Computed values

LAK gives Al₈Cu₄Y [I4/mmm] (relaxed using the r2SCAN functional) a product ρλ of resistivity and mean free path (constant mean free path, along a) of 18.1 ×10⁻¹⁶ Ω m², a product ρλ of resistivity and mean free path (constant mean free path, along c) of 16.9 ×10⁻¹⁶ Ω m² and a product ρλ of resistivity and mean free path (constant mean free path, from the conductivity's mean over directions) of 17.7 ×10⁻¹⁶ Ω m².
HSE06 predicts that Ir₃V [Pm3̄m] (relaxed using the r2SCAN functional) has a product ρλ of resistivity and mean free path (constant mean free path) of 11.4 ×10⁻¹⁶ Ω m².
HSE06 predicts that covellite copper monosulfide (relaxed using the r2SCAN functional) has a product ρλ of resistivity and mean free path (constant mean free path, along a) of 15.6 ×10⁻¹⁶ Ω m², a product ρλ of resistivity and mean free path (constant mean free path, along c) of 119 ×10⁻¹⁶ Ω m² and a product ρλ of resistivity and mean free path (constant mean free path, from the conductivity's mean over directions) of 22.0 ×10⁻¹⁶ Ω m².
r²SCAN + spin-orbit coupling gives C54 TiGe2 [Fddd] (with a the shortest axis and c the longest) (remark: not checked against measurements) a product ρλ of resistivity and mean free path (constant mean free path, along a) of 12.8 ×10⁻¹⁶ Ω m², a product ρλ of resistivity and mean free path (constant mean free path, along b) of 14.9 ×10⁻¹⁶ Ω m², a product ρλ of resistivity and mean free path (constant mean free path, along c) of 15.4 ×10⁻¹⁶ Ω m² and a product ρλ of resistivity and mean free path (constant mean free path, averaged over directions) of 14.3 ×10⁻¹⁶ Ω m².
GGA-PBEsol gives B1 yttrium bismuthide (relaxed using the r2SCAN functional) (remark: without dispersion, so weakly bound layers or chains may lie too far apart) a product ρλ of resistivity and mean free path (constant mean free path) of 56.7 ×10⁻¹⁶ Ω m².
HSE06 predicts that PdLi₂ [P6/mmm] (remark: not checked against measurements; the lattice has imaginary phonons at 295 K in one or more functionals) has a product ρλ of resistivity and mean free path (constant mean free path, along a) of 19.4 ×10⁻¹⁶ Ω m², a product ρλ of resistivity and mean free path (constant mean free path, along c) of 7.44 ×10⁻¹⁶ Ω m² and a product ρλ of resistivity and mean free path (constant mean free path, averaged over directions) of 12.6 ×10⁻¹⁶ Ω m².
r²SCAN predicts that MgRh6P4 [P-6m2] (r2SCAN structure) has a product ρλ of resistivity and mean free path (constant mean free path, along a) of 24.1 ×10⁻¹⁶ Ω m², a product ρλ of resistivity and mean free path (constant mean free path, along c) of 23.1 ×10⁻¹⁶ Ω m² and a product ρλ of resistivity and mean free path (constant mean free path, from the conductivity's mean over directions) of 23.8 ×10⁻¹⁶ Ω m².
r²SCAN predicts that ZrBe2 [P6/mmm] (remark: not checked against measurements; the lattice has imaginary phonons at 295 K in one or more functionals) has a product ρλ of resistivity and mean free path (constant mean free path, along a) of 12.4 ×10⁻¹⁶ Ω m², a product ρλ of resistivity and mean free path (constant mean free path, along c) of 6.80 ×10⁻¹⁶ Ω m² and a product ρλ of resistivity and mean free path (constant mean free path, averaged over directions) of 9.74 ×10⁻¹⁶ Ω m².